Computed values

Compound  Space group  System  Theory  Remark  Result
IrAg2Cu2Al5  Cm  -  DFT (LDA)  -  DOS near E_F (about ±0.2 eV) 0.285 states/eV per atom
tantalum disulfide (TaS2)  R-3m  uniaxial strain ∥ [11-20]: +3.6%, transverse dimensions constant  r2SCAN+D3(BJ)  -  DOS near E_F (about ±0.2 eV) 0.548 states/eV per atom; strain energy per atom 12.19 meV per atom; uniaxial stress (+ tensile, − compressive) 5.476 GPa
Al5SiS4  I4/m  -  DFT-PBEsol  -  DOS near E_F (about ±0.2 eV) 0.254 states/eV per atom
Ge3Si6C  R3m  biaxially strained by -1% in the (0001) plane  DFT-PBEsol  -  DOS near E_F (about ±0.2 eV) 0.102 states/eV per atom; strain energy per atom 2.337 meV per atom; average in-plane normal stress (+ tensile, − compressive) -1.950 GPa
NiAgRh3  Cm  -  DFT-r2SCAN  -  DOS near E_F (about ±0.2 eV) 1.218 states/eV per atom; spin polarization near the Fermi level -21.40 %; largest on-site spin moment 0.830 μ_B
TaPt2  Fd-3m  -  DFT-PBEsol  -  DOS near E_F (about ±0.2 eV) 0.954 states/eV per atom; shear modulus (VRH average) 132.4 GPa; VRH Young's modulus 343.7 GPa; elastic modulus C11 402.7 GPa; elastic modulus C12 223.0 GPa; elastic modulus C44 171.8 GPa
MnRu2PtNi4  P4/mmm  -  mBEEF  doubtful  DOS near E_F (about ±0.2 eV) 1.132 states/eV per atom; spin polarization near the Fermi level -45.85 %; largest on-site spin moment 3.543 μ_B
LaPtPdIn2  P4/nmm  -  OFR2  doubtful  DOS near E_F (about ±0.2 eV) 0.679 states/eV per atom
AlHfTi2N4  P2/m  constrained to the ScHfTi2N4 lattice  DFT-PBEsol  -  DOS near E_F (about ±0.2 eV) 0.408 states/eV per atom
Zr4MoN5  R-3m  -  optB88-vdW  -  DOS near E_F (about ±0.2 eV) 0.470 states/eV per atom
HfTiW2Si4  Pmmm  -  DFT (LDA)  -  DOS near E_F (about ±0.2 eV) 0.554 states/eV per atom
LiHfPd2  Fm-3m  constrained to the MgHfPd2 lattice  r2SCAN-L  -  DOS near E_F (about ±0.2 eV) 0.615 states/eV per atom; average Fermi velocity 5.777 10⁵ m/s
ScTiNi4Al2  P-6m2  -  DFT-HSE06  -  DOS near E_F (about ±0.2 eV) 0.613 states/eV per atom; shear modulus (VRH average) 40.09 GPa; VRH Young's modulus 110.0 GPa; elastic modulus C11 228.7 GPa; elastic modulus C12 107.8 GPa; elastic modulus C13 104.8 GPa
indium (In)  I4/mmm  uniaxial strain ∥ [001]: +1%  DFT-HSE06  -  DOS near E_F (about ±0.2 eV) 0.363 states/eV per atom; average Fermi velocity 18.07 10⁵ m/s
ordered SnS0.5Se1.5  P3m1  constrained to the W2SSe3 lattice  r2SCAN+D3(BJ)  -  DOS near E_F (about ±0.2 eV) 0.504 states/eV per atom; elastic modulus C11 89.53 GPa; elastic modulus C12 31.67 GPa; elastic modulus C13 77.15 GPa; elastic modulus C33 89.00 GPa; elastic modulus C44 3.50 GPa
EuZnBi  P6_3/mmc  -  DFT-r2SCAN  -  DOS near E_F (about ±0.2 eV) 0.537 states/eV per atom; spin polarization near the Fermi level 34.92 %; largest on-site spin moment 6.590 μ_B
Ti6PtIn  Pm-3  -  optB88-vdW  -  DOS near E_F (about ±0.2 eV) 1.268 states/eV per atom
MgPd5In2  I4/mmm  -  GAM  -  DOS near E_F (about ±0.2 eV) 0.411 states/eV per atom
AuAsSe  P2_1/m  pressure: 1.5 GPa  DFT-HSE06  doubtful  DOS near E_F (about ±0.2 eV) 0.333 states/eV per atom
Hf6NO  R-3  pressure: 3 GPa  TM  -  DOS near E_F (about ±0.2 eV) 0.459 states/eV per atom
Sc3HfZn4  P4/mmm  -  optPBE-vdW  -  DOS near E_F (about ±0.2 eV) 0.932 states/eV per atom
ordered ScTe0.75Se0.25  Cmmm  uniaxial strain ∥ [100]: +2.4%  rVV10  -  DOS near E_F (about ±0.2 eV) 0.684 states/eV per atom; strain energy per atom 2.419 meV per atom; uniaxial stress (+ tensile, − compressive) 1.341 GPa
Sr2Au2InGa5  C2  on the lattice of Sr2Zn2InGa5  GAM  -  DOS near E_F (about ±0.2 eV) 0.402 states/eV per atom
LaAuZn2Si  Imm2  uniaxial strain ∥ [100]: +1.2%  DFT-PBEsol  -  DOS near E_F (about ±0.2 eV) 0.357 states/eV per atom; strain energy per atom 0.811 meV per atom; uniaxial stress (+ tensile, − compressive) 1.256 GPa